First-principles data

gas-phase reaction GeCl3(dmae) → GeCl3 + dmae, dmae: 2-dimethylaminoethoxo | ωB97M-V//PBE0-D3(BJ) (remark: not checked against measurements) | bond strength as the dissociation enthalpy at T = 298 K: 366.3 kJ/mol | Gibbs free energy of reaction at 298 K and 1 bar: 301 kJ/mol | Gibbs free energy of reaction at 500 K and 1 bar: 256 kJ/mol | Gibbs free energy of reaction at 700 K and 1 bar: 211 kJ/mol
the gas-phase reaction TiI(NMe2)3 → Ti(NMe2)3 + I | ωB97M(2)//PBE0-D3(BJ) | bond strength as the dissociation enthalpy at T = 298 K: 357.4 kJ/mol
gas-phase reaction MoO2(acac)2 → MoO(acac)2 + O, acac: acetylacetonato | ωB97M(2)//PBE0-D3(BJ) (remark: not checked against measurements; a ground state's spin is unsure) | bond strength as the dissociation enthalpy at T = 298 K: 530.0 kJ/mol
gas-phase reaction BMe2(SiMe3) → BMe2 + SiMe3 | ωB97M-V//PBE0-D3(BJ) (remark: not checked against measurements) | bond strength as the dissociation enthalpy at T = 298 K: 361.3 kJ/mol | Gibbs free energy of reaction at 298 K and 1 bar: 311 kJ/mol | Gibbs free energy of reaction at 500 K and 1 bar: 275 kJ/mol | Gibbs free energy of reaction at 700 K and 1 bar: 240 kJ/mol
gas-phase reaction ScCl3(NMe3) → ScCl3 + NMe3 | ωB97M-V//PBE0-D3(BJ) (remark: not checked against measurements) | bond strength as the dissociation enthalpy at T = 298 K: 177.0 kJ/mol | Gibbs free energy of reaction at 298 K and 1 bar: 128 kJ/mol | Gibbs free energy of reaction at 500 K and 1 bar: 93 kJ/mol | Gibbs free energy of reaction at 700 K and 1 bar: 59 kJ/mol
gas-phase reaction Li(mmp) → Li + mmp, mmp: 1-methoxy-2-methyl-2-propoxo | CCSD(T)//PBE0-D3(BJ) (remark: not checked against measurements) | bond strength as the dissociation enthalpy at T = 298 K: 428.4 kJ/mol
gas-phase reaction In(nBu)Cl2 → InCl2 + nBu | r²SCAN-D4//PBE0-D3(BJ) (remark: not checked against measurements) | bond strength as the dissociation enthalpy at T = 298 K: 224.9 kJ/mol
the gas-phase reaction HfCl2 → HfCl + Cl | r²SCAN-D4//PBE0-D3(BJ) (remark: not checked against measurements; spin-orbit coupling is treated only roughly; the program warned about an electronic state) | bond strength as the dissociation enthalpy at T = 298 K: 532.3 kJ/mol
gas-phase reaction SiBr → Si + Br | ωB97M(2)//PBE0-D3(BJ) | bond strength as the dissociation enthalpy at T = 298 K: 359.2 kJ/mol
the gas-phase reaction GeMe3(OSiH3) → GeMe2(OSiH3) + Me | CCSD(T)//PBE0-D3(BJ) | bond strength as the dissociation enthalpy at T = 298 K: 341.9 kJ/mol
gas-phase reaction Mo(nPr)F5 → MoF5 + nPr | CCSD(T)//PBE0-D3(BJ) | bond strength as the dissociation enthalpy at T = 298 K: 118.8 kJ/mol
gas-phase reaction AlMe3(AsH3) → AlMe3 + AsH3 | PBE0-D3(BJ) (remark: this method missed its lab check) | bond strength as the dissociation enthalpy at T = 298 K: 36.6 kJ/mol | ΔS<sub>rxn</sub> at 298 K and 1 bar: 140 J/(mol K)
gas-phase reaction Ta(SiMe3)F4 → TaF4 + SiMe3 | CCSD(T)//PBE0-D3(BJ) (remark: not checked against measurements) | bond strength as the dissociation enthalpy at T = 298 K: 245.8 kJ/mol
gas-phase reaction GeMe3(NH2) → GeMe2(NH2) + Me | ωB97M-V//PBE0-D3(BJ) | bond strength as the dissociation enthalpy at T = 298 K: 325.7 kJ/mol | Gibbs free energy of reaction at 298 K and 1 bar: 279 kJ/mol | Gibbs free energy of reaction at 500 K and 1 bar: 246 kJ/mol | Gibbs free energy of reaction at 700 K and 1 bar: 214 kJ/mol
gas-phase reaction Pt(CO)3(SMe2) → Pt(CO)3 + Me2S | ωB97M(2)//PBE0-D3(BJ) (remark: not checked against measurements) | bond strength as the dissociation enthalpy at T = 298 K: 48.3 kJ/mol
gas-phase reaction VCl3(SH) → VCl3 + SH | ωB97M-V//PBE0-D3(BJ) (remark: not checked against measurements; unsure, as CCSD(T) disagrees) | bond strength as the dissociation enthalpy at T = 298 K: 198.2 kJ/mol | Gibbs free energy of reaction at 298 K and 1 bar: 154 kJ/mol | Gibbs free energy of reaction at 500 K and 1 bar: 125 kJ/mol | Gibbs free energy of reaction at 700 K and 1 bar: 96 kJ/mol
gas-phase reaction SiF4(SMe2) → SiF4 + Me2S | ωB97M(2)//PBE0-D3(BJ) (remark: not checked against measurements; a ligand is only loosely held) | bond strength as the dissociation enthalpy at T = 298 K: 12.1 kJ/mol
gas-phase reaction WF5(NHtBu) → WF5 + NHtBu | PBE0-D3(BJ) (remark: not checked against measurements) | bond strength as the dissociation enthalpy at T = 298 K: 311.0 kJ/mol | ΔS<sub>rxn</sub> at 298 K and 1 bar: 211 J/(mol K)
the gas-phase reaction Ti(NMe2)3(OEt) → Ti(NMe2)2(OEt) + NMe2 | CCSD(T)//PBE0-D3(BJ) (remark: not checked against measurements) | bond strength as the dissociation enthalpy at T = 298 K: 340.3 kJ/mol
gas-phase reaction GaCl2(SH) → GaCl2 + SH | r²SCAN-D4//PBE0-D3(BJ) (remark: not checked against measurements) | bond strength as the dissociation enthalpy at T = 298 K: 326.5 kJ/mol
gas-phase reaction Y(NH2)3 → Y(NH2)2 + NH2 | ωB97M(2)//PBE0-D3(BJ) (remark: not checked against measurements) | bond strength as the dissociation enthalpy at T = 298 K: 402.1 kJ/mol
gas-phase reaction Ag(Me-amd) → Ag + Me-amd, Me-amd: N,N'-dimethylacetamidinato | ωB97M-V//PBE0-D3(BJ) (remark: not checked against measurements) | bond strength as the dissociation enthalpy at T = 298 K: 198.4 kJ/mol | Gibbs free energy of reaction at 298 K and 1 bar: 161 kJ/mol | Gibbs free energy of reaction at 500 K and 1 bar: 135 kJ/mol | Gibbs free energy of reaction at 700 K and 1 bar: 109 kJ/mol
gas-phase reaction In(NMe2)3 → In(NMe2)2 + NMe2 | ωB97M(2)//PBE0-D3(BJ) (remark: not checked against measurements) | bond strength as the dissociation enthalpy at T = 298 K: 237.4 kJ/mol
gas-phase reaction NbPhCl4 → NbCl4 + Ph | ωB97M-V//PBE0-D3(BJ) (remark: not checked against measurements) | bond strength as the dissociation enthalpy at T = 298 K: 194.1 kJ/mol | Gibbs free energy of reaction at 298 K and 1 bar: 140 kJ/mol | Gibbs free energy of reaction at 500 K and 1 bar: 102 kJ/mol | Gibbs free energy of reaction at 700 K and 1 bar: 64 kJ/mol